First-principles data

Calculations on Zr-site Mo (MoZr) in ZrSi2 (zirconium disilicide) (Cmcm, no. 63) with r2SCAN yield a Bader charge on Mo of 0.41 e, a Mo magnetic moment of 0 μ_B, a defect relaxation volume of -8.3 Å³ and a closest Mo-Si contact of 2.65 angstrom.